{"compound": "otavite (CdCO3)", "space_group": "R-3c", "method": "PBEsol+D3(BJ)", "direction-averaged hole mass mh (harmonic mean) [m0]": 1.619}